{"compound": "CuFe4NiO8", "space_group": "C2/m", "system": "Mn substituting for Fe (4-fold site), 25% Mn", "method": "mTASK", "M_tot per cell [μ_B]": 22.09, "maximum site-projected spin moment [μ_B]": 4.313}
{"compound": "Na2ScCrSe4", "space_group": "P2/m", "system": "S incorporated on the Se sublattice (next to 1 Cr, 3 Na and 2 Sc), 1-in-16 replacement", "method": "LDA", "M_tot per cell [μ_B]": 12, "maximum site-projected spin moment [μ_B]": 2.986}